DFT results

transition-state theory on PBEsol with r2SCAN+rVV10's prefactor gives Nb_1 on clean GaN(10-10) (remark: the same calculation in r2SCAN+rVV10 missed its lab check on barriers; the adatom is metastable, as it's lower once it enters or rearranges the surface; assumes that the spin changes freely along the path) a surface-diffusion hop rate per path, second-lowest-barrier direction, 25 °C of 5.4e-53 s⁻¹, a surface-diffusion hop rate per path, second-lowest-barrier direction, 100 °C of 9.6e-40 s⁻¹, a surface-diffusion hop rate per path, second-lowest-barrier direction, 250 °C of 1.2e-24 s⁻¹ and a surface-diffusion hop rate per path, second-lowest-barrier direction, 400 °C of 2.9e-16 s⁻¹.
transition-state theory on RPBE with r2SCAN+rVV10's prefactor predicts that an isolated manganese adatom on the (110) surface of copper subjected to 1.5% tensile biaxial strain (remark: not checked against measurements) has a surface-diffusion hop rate per path, second-lowest-barrier direction, 25 °C of 4.8e-05 s⁻¹, a surface-diffusion hop rate per path, second-lowest-barrier direction, 100 °C of 0.12 s⁻¹, a surface-diffusion hop rate per path, second-lowest-barrier direction, 250 °C of 850 s⁻¹ and a surface-diffusion hop rate per path, second-lowest-barrier direction, 400 °C of 120000 s⁻¹.
transition-state theory on PBEsol with r2SCAN+rVV10's prefactor gives Sb_1 on clean InP(110) (remark: the same calculation in r2SCAN+rVV10 missed its lab check on barriers) a surface-diffusion hop rate per path, second-lowest-barrier direction, 25 °C of 0.00032 s⁻¹, a surface-diffusion hop rate per path, second-lowest-barrier direction, 100 °C of 0.52 s⁻¹, a surface-diffusion hop rate per path, second-lowest-barrier direction, 250 °C of 2400 s⁻¹ and a surface-diffusion hop rate per path, second-lowest-barrier direction, 400 °C of 260000 s⁻¹.
transition-state theory on RPBE with PBEsol's prefactor predicts that a single H adatom on W(211) (remark: the same calculation in r2SCAN+rVV10 missed its lab check on barriers) has a surface-diffusion hop rate per path, second-lowest-barrier direction, 25 °C of 1.1 s⁻¹, a surface-diffusion hop rate per path, second-lowest-barrier direction, 100 °C of 460 s⁻¹, a surface-diffusion hop rate per path, second-lowest-barrier direction, 250 °C of 460000 s⁻¹ and a surface-diffusion hop rate per path, second-lowest-barrier direction, 400 °C of 2.2e+07 s⁻¹.
transition-state theory on r2SCAN+rVV10 with PBEsol's prefactor gives one adsorbed Zr atom on an Ru(10-10) substrate (remark: this method missed its lab check on barriers; the slab's magnetism may be an artefact) a surface-diffusion hop rate per path, second-lowest-barrier direction, 25 °C of 2.2e-10 s⁻¹, a surface-diffusion hop rate per path, second-lowest-barrier direction, 100 °C of 4.7e-06 s⁻¹, a surface-diffusion hop rate per path, second-lowest-barrier direction, 250 °C of 0.41 s⁻¹ and a surface-diffusion hop rate per path, second-lowest-barrier direction, 400 °C of 220 s⁻¹.
transition-state theory on rev-vdW-DF2 with r2SCAN+rVV10's prefactor predicts that In_1 on clean AlN(10-10) (remark: the same calculation in r2SCAN+rVV10 missed its lab check on barriers) has a surface-diffusion hop rate per path, second-lowest-barrier direction, 25 °C of 0.053 s⁻¹, a surface-diffusion hop rate per path, second-lowest-barrier direction, 100 °C of 28 s⁻¹, a surface-diffusion hop rate per path, second-lowest-barrier direction, 250 °C of 35000 s⁻¹ and a surface-diffusion hop rate per path, second-lowest-barrier direction, 400 °C of 1.8e+06 s⁻¹.
transition-state theory on rev-vdW-DF2 with r2SCAN+rVV10's prefactor predicts that a single Pd adatom on bare GaAs(110) (remark: the same calculation in r2SCAN+rVV10 missed its lab check on barriers; it lies within the top layers, so is no ordinary adatom; the saddle lies beneath the surface) has a surface-diffusion hop rate per path, second-lowest-barrier direction, 25 °C of 6.9e-06 s⁻¹, a surface-diffusion hop rate per path, second-lowest-barrier direction, 100 °C of 0.020 s⁻¹, a surface-diffusion hop rate per path, second-lowest-barrier direction, 250 °C of 180 s⁻¹ and a surface-diffusion hop rate per path, second-lowest-barrier direction, 400 °C of 29000 s⁻¹.
transition-state theory on RPBE with r2SCAN+rVV10's prefactor predicts that a single B adatom on Al(110) (remark: the same calculation in r2SCAN+rVV10 missed its lab check on barriers) has a surface-diffusion hop rate per path, second-lowest-barrier direction, 25 °C of 0.0012 s⁻¹, a surface-diffusion hop rate per path, second-lowest-barrier direction, 100 °C of 2.0 s⁻¹, a surface-diffusion hop rate per path, second-lowest-barrier direction, 250 °C of 9000 s⁻¹ and a surface-diffusion hop rate per path, second-lowest-barrier direction, 400 °C of 960000 s⁻¹.
transition-state theory on rev-vdW-DF2 with r2SCAN+rVV10's prefactor predicts that Zn single adatom on wurtzite-structure ZnO (10-10), no adsorbates (remark: the same calculation in r2SCAN+rVV10 missed its lab check on barriers) has a surface-diffusion hop rate per path, second-lowest-barrier direction, 25 °C of 160000 s⁻¹, a surface-diffusion hop rate per path, second-lowest-barrier direction, 100 °C of 5.3e+06 s⁻¹, a surface-diffusion hop rate per path, second-lowest-barrier direction, 250 °C of 2.8e+08 s⁻¹ and a surface-diffusion hop rate per path, second-lowest-barrier direction, 400 °C of 2.5e+09 s⁻¹.
transition-state theory on PBEsol with r2SCAN+rVV10's prefactor gives one In adatom on Cl/Si(100)-(2×1) with Cl–Si–Si–Cl dimers (remark: the same calculation in r2SCAN+rVV10 missed its lab check on barriers) a surface-diffusion hop rate per path, second-lowest-barrier direction, 25 °C of 28000 s⁻¹, a surface-diffusion hop rate per path, second-lowest-barrier direction, 100 °C of 900000 s⁻¹, a surface-diffusion hop rate per path, second-lowest-barrier direction, 250 °C of 4.7e+07 s⁻¹ and a surface-diffusion hop rate per path, second-lowest-barrier direction, 400 °C of 4.2e+08 s⁻¹.
transition-state theory on r2SCAN+rVV10 gives one adsorbed Si atom on an Ag(110) substrate (remark: this method missed its lab check on barriers) a surface-diffusion hop rate per path, second-lowest-barrier direction, 25 °C of 3.6e-10 s⁻¹, a surface-diffusion hop rate per path, second-lowest-barrier direction, 100 °C of 9.2e-06 s⁻¹, a surface-diffusion hop rate per path, second-lowest-barrier direction, 250 °C of 0.97 s⁻¹ and a surface-diffusion hop rate per path, second-lowest-barrier direction, 400 °C of 590 s⁻¹.
transition-state theory on r2SCAN+rVV10 with rev-vdW-DF2's prefactor gives a single Ir adatom on bare β-Mo2N(001) (remark: this method missed its lab check on barriers; a lower route may have been missed; a lower site may have been missed; the adatom is metastable, as it's lower once it enters or rearranges the surface; the slab's magnetism may be an artefact) a surface-diffusion hop rate per path, second-lowest-barrier direction, 25 °C of 2.9e-12 s⁻¹, a surface-diffusion hop rate per path, second-lowest-barrier direction, 100 °C of 1.5e-07 s⁻¹, a surface-diffusion hop rate per path, second-lowest-barrier direction, 250 °C of 0.037 s⁻¹ and a surface-diffusion hop rate per path, second-lowest-barrier direction, 400 °C of 35 s⁻¹.